Simulation summary

GGA-PBEsol predicts that the Σ41 (540)[001] symmetric tilt grain boundary in diamond-cubic Si (remark: from thin grains and few k-points, so it can be tenths of an eV off; may depend on the cell's size) has a topmost occupied level with respect to the bulk VBM of 0.13 eV and a lowest empty level relative to the bulk CBM of 0.00 eV. r2SCAN ΔSCF on r2SCAN+rVV10 geometries predicts that a surface O atom (bonded to Si, and to Si of the adsorbate; level with the adsorbate-free surface's top heavy atom) beside the adsorbed product of the step O-H* + SiMe2(NMe2)2 → O-SiMe(NMe2)2* + CH4 on hydroxylated α-cristobalite SiO2(101) (single silanols, 4.9 OH/nm²) (coverage 0.61 × 10¹⁴ cm⁻²) (remark: its lab check passed, but had no case like this; the product may have lower forms) has an O 1s binding energy (referenced to the vacuum level of the adsorbate-free surface, calibrated to one measured line) of 537.62 eV, an O 1s core-level shift with respect to the substrate line of -0.36 eV, an O 1s initial-state shift vs. the substrate line of -0.27 eV and a relaxation contribution to the O 1s chemical shift with respect to the substrate peak of -0.09 eV.